First-principles data

Task: estimate the r2SCAN result for hexagonal Mg3Ir2RhSn3 in #189.
Answer: lattice constant a 7.539 angstrom and c-axis lattice parameter 3.268 angstrom

Task: estimate the SevenNet-0 (machine-learned potential) result for a Na_Ga center in chalcopyrite copper gallium selenide (1 in every 10 substituted).
Answer: substitution energy 0.18 eV

Q: What does PBEsol give for Mg2NiCoSb2 in Ibam?
A: The V/N is 17.9 Å^3/atom.

Task: estimate the WC result for S substituting for O (site 1 of 3) in Ba5Co5O14 in P-3m1 (1 in 14) (remark: doubtful: it includes the strain energy of another functional's geometry).
Answer: substitution energy 1.78 eV

Q: What does PET-MAD-S 1.6 (machine-learned potential) give for a v_Si (q = 0) center in tetragonal LaCu2GeSi in #107 (25-atom cell, μ_i = μ_i(pure element))?
A: The defect formation energy is 1.95 eV.

Task: estimate the HSE12s result for SrIrCoB2 in I-4m2.
Answer: density of states within about 0.2 eV of the Fermi energy 0.050 states/eV per atom

Q: What does OFR2 give for monoclinic Ag3In2Sn2 in #12?
A: The density of states within about 0.2 eV of the Fermi energy is 0.334 states/eV per atom.

Q: What does HSE06 give for a (110) slab of cubic HfMnIr2 in #225 (d_slab = 6.7 Å)?
A: The density of states within about 0.2 eV of the Fermi energy is 0.343 states/eV per atom, the spin polarisation near the Fermi level is -27.88 % and the maximum site-projected spin moment is 4.487 μ_B.